First-principles data

gaseous W(CO)5(SMe2) (name: pentacarbonyl(dimethyl sulfide)tungsten) was studied in ωB97M-V without VV10//ωB97X-D3(BJ) (remark: not checked against measurements), where its mean static electronic polarisability equals 26.2 Å^3.
Within ωB97M-V without VV10//ωB97X-D3(BJ), gaseous BCl2(hmds) (name: (bis(trimethylsilyl)amino)dichloroborane) (remark: not checked against measurements) is found to have a mean static electronic polarisability of 25.0 Å^3.
gaseous MoCl5(thf) (name: pentachloro(tetrahydrofuran)molybdenum) was studied in ωB97M-V without VV10//ωB97X-D3(BJ) (remark: not checked against measurements), where its mean static electronic polarisability equals 26.2 Å^3.
gaseous S(OEt)2 (name: diethoxosulfur) was studied in ωB97M-V without VV10//ωB97X-D3(BJ) (remark: not checked against measurements), where its mean static electronic polarisability equals 12.5 Å^3.
gaseous Mg(SiMe3)2 (name: bis(trimethylsilyl)magnesium) was studied in ωB97M-V without VV10//ωB97X-D3(BJ) (remark: not checked against measurements), where its mean static electronic polarisability equals 27.1 Å^3.
Within ωB97M-V without VV10//ωB97X-D3(BJ), gaseous Ti(OtBu)4 (name: tetrakis(tert-butoxo)titanium) (remark: not checked against measurements) is found to have a mean static electronic polarisability of 37.7 Å^3.
gaseous SeCl(OSiMe3) (name: chloro(trimethylsiloxo)selenium) was studied in ωB97M-V without VV10//ωB97X-D3(BJ) (remark: not checked against measurements), where its mean static electronic polarisability equals 16.0 Å^3.
gaseous Sn(Me-amd)2 (name: bis(N,N'-dimethylacetamidinato)tin) was studied in ωB97M-V without VV10//ωB97X-D3(BJ) (remark: not checked against measurements), where its mean static electronic polarisability equals 26.3 Å^3.
gaseous ScCl3(thf) (name: trichloro(tetrahydrofuran)scandium) was studied in ωB97M-V without VV10//ωB97X-D3(BJ) (remark: not checked against measurements), where its mean static electronic polarisability equals 18.5 Å^3.
Within ωB97M-V without VV10//ωB97X-D3(BJ), gaseous Y(NH2)(OEt)2 (name: amidodiethoxoyttrium) (remark: not checked against measurements) is found to have a mean static electronic polarisability of 16.4 Å^3.